DFT results

compound, space group, system, theory, remark, isotropic ²⁷Al hyperfine coupling a [MHz], axial ²⁷Al hyperfine coupling b (A∥ = a + 2b) [MHz]
wurtzite AlN, P6_3mc, "Be_Al-V_Al complex, charge -1, spin 3/2, about Cs symmetry, nucleus: Al with 4 N at 1.87 to 1.91 Å, 3.67 Å from the atom with the most spin, mean of 2 alike", r2SCAN on HSE06 geometries, a state with opposed spins is lower; the ground state is unsure; the isotropic part lacks core polarization, -8.98, 0.28
alpha-Al2O3, R-3c, "Sc on Al's site, charge -1, spin 1/2, about C1 symmetry, nucleus: Al with 6 O at 1.84 to 2.00 Å, 2.85 Å from the atom with the most spin", PBEsol on HSE06 geometries, the isotropic part lacks core polarization, 29.2, 0.37